First-principles data

* clean InP(110) slab, band of the symmetric Hf-Cl stretch of Cl bonded to Hf and In (mixed with the Hf-P stretch of P bonded to Hf and three In; one mode per cell) at the reacting site after the step HfCl4 → HfCl3* + Cl*, cell covering 1.5 square nanometres: r2SCAN+rVV10 (remark: not checked against measurements; noisy force constants; the product may have lower forms) I$_{IR}$ per cell (E ⊥ surface) 6.7 km/mol
* α-cristobalite SiO$_{2}$(101) slab bearing 4.9 single silanols (≡Si-OH) per square nanometer of surface, band of the symmetric C-H stretch of CH3 bonded to two Al (one mode per cell) at the reacting site after the step O-SiMe3* + Al2Me6 → O-Al2Me5* + SiMe4 (earlier: SiMe3(NMe2) binds at O-H and loses NMe2 as HNMe2), cell covering 1.6 square nanometres: PBEsol (remark: not checked against measurements; the product may have lower forms; rough, from few k-points) infrared band strength per cell, summed over the two in-plane axes 14 km/mol
* ($\bar{1}$11)-oriented monoclinic HfO$_{2}$ with a bare surface, band of the antisymmetric Mo-F stretch of F bonded to Mo (one mode per cell) at the reacting site after the step MoF6 → MoF5* + F*, cell covering 1.3 square nanometres: rev-vdW-DF2 (remark: not checked against measurements; other bonds also changed, which the equation doesn't show; the product may have lower forms) I$_{IR}$ per cell (E ⊥ surface) 0.0 km/mol
* bare Ru(0001) surface, band of the bend of CH bonded to two C and Ru (mixed with the bend of CH bonded to two C; the 3rd highest in wavenumber of 6 such; 2 modes per cell) at the reacting site before the step C5H5* + H* → CpH (earlier: CpH dissociates at a bond to H), cell covering 1.0 square nanometres: r2SCAN+rVV10 (remark: not checked against measurements) I$_{IR}$ per cell (E ⊥ surface) 0.4 km/mol
* NH$_{2}$/NH-terminated β-Si$_{3}$N$_{4}$(0001) (6.0 NH$_{2}$ nm⁻², 6.0 NH nm⁻²), band of the bend of NH bonded to two Si (mixed with the rock of NH2 bonded to Si; the lower in wavenumber of 2 such; one mode per cell) at the reacting site before the step N-MoF5* + NH3 → N-MoF4(NH2)* + HF (earlier: MoF6 binds at N-H and loses F as HF; one surface proton had also moved), cell covering 1.5 square nanometres: rev-vdW-DF2 (remark: not checked against measurements) I$_{IR}$ per cell (E ⊥ surface) 0.1 km/mol
* otherwise H-covered Si(001)-2×1, band of the bend of H bonded to two Si (the lower in wavenumber of 2 such; one mode per cell) at the reacting site after the step Cl* + H* → HCl(g) (with both atoms from the first of two neighbouring top atoms that aren't dimerised (SiH-Cl and SiH-H); each site atom also has an outer H), 2.4 nm² cell: r2SCAN+rVV10 (remark: not checked against measurements; the product may have lower forms) I$_{IR}$ per cell (E ⊥ surface) 0.0 km/mol
* amorphous InGaZnO4 with 6.9 OH per nm², band of the antisymmetric Ga-O stretch of O bonded to three Ga and Zn (mixed with the Zn-O stretch of O bonded to three Ga and Zn; one mode per cell) at the reacting site before the step O-GaMe2* + H2O → O-GaMe(OH)* + CH4 (earlier: GaMe3 binds at O-H and loses Me as CH4), 1.2 nm² cell: rev-vdW-DF2 (remark: not checked against measurements; one small patch, and a learned potential made the glass; less sure, as it couples to atoms that were held) I$_{IR}$ per cell (E ⊥ surface) 7.1 km/mol
* bare Mo(110) surface, band of the antisymmetric Si-C stretch of CH3 bonded to Mo and Si (one mode per cell) at the reacting site after the step SiHMe3 → SiMe3* + H*, cell covering 1.1 square nanometres: rev-vdW-DF2 (remark: not checked against measurements; the product may have lower forms) I$_{IR}$ per cell (E ⊥ surface) 0.0 km/mol
* hydroxylated α-Al2O3(0001), with 15.3 bridging OH per nm², band of the O-H stretch of OH bonded to two Al (3 modes per cell) at the reacting site after the step O-H* + (O)2MoF4* → (O)3MoF3* + HF (earlier: MoF6 binds at O-H and loses F as HF, then the grafted group loses F as HF to another O-H), 1.4 nm² cell: PBEsol (remark: not checked against measurements; the product may have lower forms) I$_{IR}$ per cell (E ⊥ surface) 37 km/mol